Simulation summary

Measurements on undoped Zn2SiO4 (willemite, R-3) find a band gap of 5.4 eV. The point defect Pb_{Zn} in Zn2SiO4-II (site fraction 1/8) was studied in RS-DDH, where its computed largest energy gap near the Fermi level equals 4.666 eV and its computed highest occupied to lowest unoccupied eigenvalue gap equals 4.666 eV.
As measured, undoped GaP (sphalerite, F-43m) has a band gap of 2.24 eV (298 K). Mo substituting for Ga in zinc-blende GaP (F-43m) (1 in 16) was studied in DD-PBE0, where its computed largest energy gap near the Fermi level equals 0.484 eV, its computed highest occupied to lowest unoccupied eigenvalue gap equals 0.000 eV, its net magnetic moment of the simulation cell (spin only) equals 1 μ_B and its max. atomic spin moment ms equals 0.662 μ_B.
Within r2SCAN+D3(BJ), the point defect La_{Ba} (6-fold site) in Ba4HfO6 (R-3c, rhombohedral) (site fraction 1/16) (remark: doubtful: the cells may be in different spin or electronic states, so their differences needn't come from the stated change) is found to have a computed largest energy gap near the Fermi level of 3.464 eV and a computed highest occupied to lowest unoccupied eigenvalue gap of 0.000 eV.
Within DD-r2SCANH, CaMg2S3 (P-3m1, trigonal) is found to have a computed largest energy gap near the Fermi level of 4.601 eV and a computed highest occupied to lowest unoccupied eigenvalue gap of 4.601 eV.
AgHg2TlS4 (I-42m, tetragonal) was studied in r2SCAN0 (remark: doubtful), where its computed largest energy gap near the Fermi level equals 1.190 eV and its computed highest occupied to lowest unoccupied eigenvalue gap equals 1.190 eV.
Within r2SCAN0, the point defect P_{O} (site 2 of 3) in Cs3HSe2O8 (C2/m, monoclinic) (12.5% P-doped) is found to have a computed largest energy gap near the Fermi level of 3.701 eV, a computed highest occupied to lowest unoccupied eigenvalue gap of 3.701 eV, a net magnetic moment of the simulation cell (spin only) of 1 μ_B and a max. atomic spin moment ms of 0.136 μ_B.
Within HSE06, the point defect Sb_{S} (site 1 of 2) in HgZn5S4Te2 (R3, rhombohedral) (site fraction 1/8) is found to have a computed largest energy gap near the Fermi level of 0.980 eV and a computed highest occupied to lowest unoccupied eigenvalue gap of 0.000 eV.
Within M06-SX, the point defect Se_{i} (q = 0) in Cd3Zn3TeS3Se2 (Cm, monoclinic) (36 atoms per supercell) is found to have a computed largest energy gap near the Fermi level of 1.731 eV and a computed highest occupied to lowest unoccupied eigenvalue gap of 1.731 eV.
A 2D slab of VSe2 was studied in HISS, where its computed largest energy gap near the Fermi level equals 1.048 eV, its computed highest occupied to lowest unoccupied eigenvalue gap equals 1.048 eV and its max. atomic spin moment ms equals 1.285 μ_B.
Within HSE06, the point defect Va_{Si} (q = 0) (site 1 of 3) in Ti4Pt4GeSi3 (R3m, rhombohedral) (36 atoms per supercell) is found to have a computed largest energy gap near the Fermi level of 0.291 eV, a computed highest occupied to lowest unoccupied eigenvalue gap of 0.000 eV, a net magnetic moment of the simulation cell (spin only) of 2 μ_B and a max. atomic spin moment ms of 0.260 μ_B.
Ra2AsI (R-3m, rhombohedral) was studied in B3LYP, where its computed largest energy gap near the Fermi level equals 2.240 eV and its computed highest occupied to lowest unoccupied eigenvalue gap equals 2.240 eV.
Within HISS, the point defect As_{Se} (next to 1 Rh and 2 Sb) in a sheet of RhSbSe4 (site fraction 1/24) is found to have a computed largest energy gap near the Fermi level of 0.601 eV and a max. atomic spin moment ms of 0.143 μ_B.